Simulation summary

| compound | system | method | remark | C_Q (e²qQ/h) of ¹¹⁵In [MHz] |
|---|---|---|---|---|
| amorphous oxide with a metal composition of In:Ga:Zn = 3:1:1 | In atom (bonded to 6 O; 3.46 Å from the defect) at an O vacancy holding one H (charge -1; as H on metal; the missing O was bonded to 3 In and 1 Ga; nearest metals Ga at 1.7 Å, In at 2.4 Å, In at 2.6 Å, In at 2.9 Å and In at 3.4 Å) | LAK on r²SCAN geometries | such values missed their lab check, which had only other elements; a learned potential made the glass; it may ionize in a larger cell; metals trap two of the electrons, and in HSE06 such forms are almost never as stable as charge +1; includes a lasting rearrangement of the glass | 188 |